Task: estimate the r2SCAN+rVV10 result for CH4 adsorbed on the bare a-Al2O3 surface (a = amorphous) (coverage 0.90 per nm², intact) (remark: not checked against measurements; one small patch, and a learned potential made the glass).
Answer: adsorption energy (negative if bound) -0.28 eV